DFT results

pristine (101) facet of anatase TiO2, Cl atom (bonded to Zr, and to Ti of the surface; one of 3 alike) of intact adsorbed ZrCl4, adsorbed at an areal density of 0.86/nm² by r2SCAN+rVV10 -> bond distance R(Cl–Zr) 2.58 Å, Cl–Ti(surf) bond length 2.48 Å, height z (z = 0 at the top heavy atom of the adsorbate-free surface) 1.6 Å
pristine GaN(10-10), Cl atom (bonded to Zr, and to Ga of the surface; one of 4 alike) of intact adsorbed ZrCl4, adsorbed at an areal density of 1.01/nm² by r2SCAN+rVV10 -> bond distance R(Cl–Zr) 2.62 Å, Cl–Ga(surf) bond length 2.42 Å, height z (z = 0 at the top heavy atom of the adsorbate-free surface) 2.1 Å